DFT results

| Crystal | Space group | Case | Functional | Remark | Result |
|---|---|---|---|---|---|
| CuBC4N4 | P-43m | Pb substituting for Cu, 1 in 4 | optB88-vdW | - | M_tot per cell 0.999 μB; largest local spin magnetic moment μ_spin 0.232 μB |
| IrNaK2Cl6 | I4/m, tetragonal | V_K^{×}, 30-atom simulation cell | r²SCAN | - | M_tot per cell 1 μB; largest local spin magnetic moment μ_spin 0.299 μB |
| GaIn3N4 | P-4m2, tetragonal | Pb_Ga, substitution level 1/8 | HSE12s | doubtful | M_tot per cell 1 μB |
| VPt14Ni | P4/mmm | neutral Pt vacancy (site 2 of 5), 32-atom cell | GGA-PBEsol | doubtful | M_tot per cell 2.365 μB |
| AlGeTe3 | - | V_Al^{×} in a sheet, 40-atom simulation cell | r²SCAN | doubtful | M_tot per cell 3 μB |
| Al8NP7 | P-4m2, tetragonal | V_N^{×}, 64-atom simulation cell | DD-RSH-CAM | doubtful | M_tot per cell 1 μB |
| rhombohedral BiAlO3 | R3c | Ni substituting for Bi, 1 in 8 | r²SCAN | - | M_tot per cell 3 μB; largest local spin magnetic moment μ_spin 1.698 μB |
| MgO | Fm-3m, cubic | Ga_Mg, Ga doping level: 12.5% | vdW-DF-cx | doubtful | M_tot per cell 0.160 μB; largest local spin magnetic moment μ_spin 0.057 μB |
| BiTlNa2I6 | R3, rhombohedral | V_I^{×} (site 2 of 2), 30-atom simulation cell | r²SCAN | - | M_tot per cell 1 μB; largest local spin magnetic moment μ_spin 0.473 μB |
| MnK6Te4 | P63mc, hexagonal | Fe_Mn, substitution level 1/4 | r²SCAN | - | M_tot per cell 19 μB; largest local spin magnetic moment μ_spin 4.519 μB |
| CdYCsBr6 | P312, trigonal | Br_i^{×}, 27-atom simulation cell | optPBE-vdW | - | M_tot per cell 1 μB; largest local spin magnetic moment μ_spin 0.354 μB |
| SnGaF5 | C2/c | Bi substituting for Sn, 25% Bi | r²SCAN | - | M_tot per cell 1 μB; largest local spin magnetic moment μ_spin 0.176 μB |
| chalcopyrite SnZnAs2 | I-42d, tetragonal | Na_Zn, substitution level 1/8 | r²SCAN | doubtful | M_tot per cell 0.185 μB; largest local spin magnetic moment μ_spin 0.021 μB |
| Na2Nb2Se3S | P3m1 | neutral Na vacancy (next to 3 S and 3 Se), 32-atom cell | GGA-PBEsol | doubtful | M_tot per cell 0.429 μB; largest local spin magnetic moment μ_spin 0.057 μB |
| cubic V2ZrO7 | Pa-3, cubic | Ru_V, substitution level 1/8 | r²SCAN | - | M_tot per cell 1 μB; largest local spin magnetic moment μ_spin 0.470 μB |
| Ac2FeN3 | Immm | P substituting for N (next to 2 Fe), 1 in 18 | GGA-PBEsol | doubtful: the moment doesn't fit the electron count, so bands are partly filled on this k-mesh | M_tot per cell 0.600 μB; largest local spin magnetic moment μ_spin 2.031 μB |
| Al5NP4 | I-4, tetragonal | V_Al^{×} (next to 1 N), 30-atom simulation cell | BLYP+D3 | - | M_tot per cell 1 μB; largest local spin magnetic moment μ_spin 0.369 μB |
| RhYSr3O6 | R-3c, rhombohedral | Eu_Y, substitution level 1/4 | PBEsol+SOC | - | M_tot per cell 5.967 μB; largest local spin magnetic moment μ_spin 6.073 μB; largest magnitude of the atomic orbital moment μ_L 0.626 μB |
| α-CaB2H8 | Fddd | neutral Ca interstitial, 44-atom cell | r²SCAN | doubtful | M_tot per cell 0.444 μB; largest local spin magnetic moment μ_spin 0.062 μB |
| VMo2WTe8 | P-6m2, hexagonal | H_i^{×}, 36-atom simulation cell | PBE0 | doubtful: the moment doesn't fit the electron count, so bands are partly filled on this k-mesh | M_tot per cell 0.500 μB; largest local spin magnetic moment μ_spin 0.323 μB |
| HfCaGeO5 | C2/c, monoclinic | N_O (site 1 of 3), substitution level 1/20 | r²SCAN | - | M_tot per cell 1 μB; largest local spin magnetic moment μ_spin 0.710 μB |
| Co3Se4O10Cl2 | C2/m, monoclinic | Fe_Co (site 2 of 2), substitution level 1/6 | r²SCAN | - | M_tot per cell 19 μB; largest local spin magnetic moment μ_spin 3.541 μB |
| Cd3Hg3S5Te | P3m1 | Ga substituting for Hg (site 3 of 3), 1 in 9 | GGA-PBEsol | doubtful | M_tot per cell 0.296 μB; largest local spin magnetic moment μ_spin 0.023 μB |
| AlGa7Se5S3 | P3m1, trigonal | Ge_Ga (site 4 of 7), substitution level 1/21 | r2SCAN+D3(BJ) | doubtful | M_tot per cell 0.250 μB; largest local spin magnetic moment μ_spin 0.051 μB |
| CoBaP2O7 | P-1, triclinic | N_O (site 2 of 7), N doping level: 7.14% | r2SCAN+rVV10 | - | M_tot per cell 7 μB; largest local spin magnetic moment μ_spin 2.775 μB |
| TaYO4 | Pmn21, orthorhombic | Y_Ta^{×}, 24-atom simulation cell | r²SCAN | - | M_tot per cell 2 μB; largest local spin magnetic moment μ_spin 0.561 μB |
| Tl2ReCl6 | Fm-3m | Te substituting for Cl, 1 in 24 | TASK | not the ground state | M_tot per cell 11.01 μB; largest local spin magnetic moment μ_spin 2.715 μB |
| TiGe3O8 | Pmmm, orthorhombic | Sb_Ge (site 2 of 3), substitution level 1/9 | optPBE-vdW | doubtful | M_tot per cell 0.002 μB; largest local spin magnetic moment μ_spin 0.000 μB |
| AlCuBr4 | P-42c, tetragonal | Sn_Al, substitution level 1/4 | BEEF-vdW | doubtful | M_tot per cell 0.331 μB; largest local spin magnetic moment μ_spin 0.062 μB |
| MnS2O6F2 | P-3, trigonal | V_O^{×}, 33-atom simulation cell | rVV10 | - | M_tot per cell 15 μB; largest local spin magnetic moment μ_spin 4.306 μB |
| CoAsO4 | Pnc2, orthorhombic | Ge_As, substitution level 1/4 | r²SCAN | - | M_tot per cell 1 μB; largest local spin magnetic moment μ_spin 0.385 μB |
| Fe2MgBa3O9 | P-3m1, trigonal | Ru_Fe, substitution level 1/6 | GGA-PBEsol | - | M_tot per cell 0.000 μB; largest local spin magnetic moment μ_spin 2.122 μB |